{"compound": "Au1 Ir1 Ti4 (101)", "space_group": "P4/mmm", "system": "11.6-Å-thick slab", "method": "GAM", "density of states within about 0.2 eV of the Fermi level [states/eV per atom]": 0.785}
{"compound": "Mg1 O1 Sr3", "space_group": "Pm-3m", "system": "neutral vacancy on the Sr sublattice (V_Sr), calculated in a cell of 40 atoms", "method": "PBEsol", "density of states within about 0.4 eV of the Fermi level [states/eV per atom]": 0.714}
{"compound": "Al1 Bi1 O6 Sr2", "space_group": "P2_1/c", "system": "neutral vacancy on the O sublattice (V_O) (site 3 of 3), calculated in a cell of 40 atoms", "method": "DD-RSH-CAM", "theoretical widest gap near the Fermi level [eV]": 3.177, "theoretical gap between filled and empty levels [eV]": 3.177}
{"compound": "S4 Sb6 Se2 Te3", "system": "neutral S antisite on the Se site (S_Se) (3-fold site) in a sheet, calculated in a cell of 30 atoms", "method": "HISS", "remark": "doubtful", "ionization energy [eV]": 5.48}